## zinc-blende GaAs [F-43m], +2% biaxial strain in the (110) plane
GFN1-xTB (tight binding) results
strain-induced change in total energy: 6.484 meV atom⁻¹
average in-plane normal stress (+ tensile, − compressive): 2.127 GPa

## PbSe2Ta [P-6m2, no. 187], [11-20] axis strained by -3%, remaining dimensions unchanged
PET-MAD-S 1.6 (machine-learned potential) results
strain-induced change in total energy: 7.827 meV atom⁻¹
uniaxial stress (+ tensile, − compressive): -3.478 GPa

## HIKLi [P4mm, no. 99], (100) biaxial strain, ε = +1.5%
PBE+D3(BJ) results
strain-induced change in total energy: 1.813 meV atom⁻¹
average in-plane normal stress (+ tensile, − compressive): 0.706 GPa

## LaLuO3 (lanthanum lutetium oxide) [P3m1, no. 156], (0001) biaxial strain, ε = -0.8%
PBEsol results
strain-induced change in total energy: 1.705 meV atom⁻¹
average in-plane normal stress (+ tensile, − compressive): -2.290 GPa